formula & symmetry & theory & result \\
\hline
LiCaYN2 & P3m1 & r2SCAN+rVV10 & maximum electromechanical coupling coefficient k_t² 4.1 %; maximum longitudinal piezoelectric strain coefficient 13.8 pC/N; maximum longitudinal piezoelectric stress coefficient 1.23 C/m2; maximum effective transverse piezoelectric coefficient e31,f 1.39 C/m2; highest longitudinal piezoelectric g constant 61.0 mV m/N; largest ratio of the squared effective piezoelectric coefficient e31,f to the absolute permittivity 8.4 GPa \\
rhombohedral K3SbS4 & R3c & DFT (r2SCAN) & maximum electromechanical coupling coefficient k_t² 6.2 %; maximum longitudinal piezoelectric stress coefficient 0.32 C/m2; maximum effective transverse piezoelectric coefficient e31,f 0.41 C/m2; largest ratio of the squared effective piezoelectric coefficient e31,f to the absolute permittivity 2.3 GPa; dh 7.7 pC/N; minimum principal converse piezoelectric coefficient d with the field along the polar axis -13.3 pC/N \\